First-principles data

r²SCAN gives Bi₂RhLi (P3̄m1) a magnetization M of 0.0 μB/atom. derived from HSE06, and from the Bethe-Salpeter equation (on r²SCAN's bands, from G0W0's gap), with any spin-orbit correction predicts that AlNdBa₂O₅ (P2₁) has an excitation energy of the lowest optically active exciton, including any spin-orbit correction of 5.44 eV. r²SCAN predicts that the (301) surface of BaOs4Sb12 (Im-3) has an E_surf of 1.0 J m⁻². strained cells' stresses (r²SCAN+rVV10) gives Ga₅CuTe₈ (P4̄2m) a longitudinal elastic constant supplied to AMSET of 70 GPa. r²SCAN gives a (110) slab of Al₂Cu₃La (Cmmm) an E_surf of 1.3 J m⁻². r²SCAN gives a (100) slab of BiAg₂Y₅ (I4/mcm) a work function Φ of 3.1 eV. HSE06 gives h-InYO₃ (temperature: 300) a maximum directional lattice thermal conductivity κ_lat at T = 300 K (BTE with HSE06 force constants) of 12.17 W/(m K), a mean phonon thermal conductivity κ_ph at 300 K for isotopically pure material (Boltzmann transport, HSE06) of 11.54 W/(m K), a τ_4ph⁻¹/τ_tot⁻¹ for heat-carrying phonons at T = 300 K (HSE06, Boltzmann equation) of 3.2 %, a mean free path above which phonons carry half of the heat at 300 K (Boltzmann transport, HSE06) of 87.5 nm, a lattice thermal conductivity κ_a at 300 K (Boltzmann transport, HSE06 hybrid functional) of 11.21 W/(m K) and a lattice thermal conductivity along the b axis at 300 K from the Boltzmann transport equation with HSE06 of 11.21 W/(m K). an optimally tuned hybrid (PBE-based, with a spin-orbit correction) gives SnZr₃O₈ (I4̄2m) a min. direct gap minus E_g (optimally tuned hybrid DFT) of 0.09 eV. r²SCAN gives CuY₃SiSe₇ (P6₃) a mass per unit volume of 5.45 g/cm3, a signed distance to the hull of all other phases (positive above) of -3 meV/atom and an energy of cohesion of 4.76 eV per atom. Experiment gives CuY3SiSe7 (P63) a density of 5.565 g/cm³ (hexagonal, calculated from X-ray cell). r²SCAN predicts that the (210) surface of Nb5Ga3 (I4/mcm) has an E_surf of 2.4 J m⁻². r²SCAN predicts that a (301) slab of MnGdO₃ (Pnma) has an E_surf of 1.3 J m⁻². r²SCAN predicts that Pd₄YLa (F4̄3m) has a modulus of rigidity of 36 GPa and a Young modulus of 100 GPa. r²SCAN gives DyIr6B4 (P6/mmm) (remark: 4f moments left out) a magnetization M of 0.0 μB/atom. TASK gives Al₂BeSiN₄ (I4̄2m) a calculated TASK band gap indirectness (E_dir − E_g) of 0.00 eV. PBE0 gives BaSb₂O₆ (P3̄1m) a calculated direct gap E_g^dir of 5.76 eV, a calculated band gap in the presence of spin-orbit coupling of 5.68 eV, a mass per unit volume of 5.58 g/cm3 and a signed distance to the hull of all other phases (positive above) of -179 meV/atom. HSE06 predicts that Bi3InTe6 (R3m) has a calculated direct gap E_g^dir of 0.95 eV and a calculated band gap in the presence of spin-orbit coupling of 0.00 eV.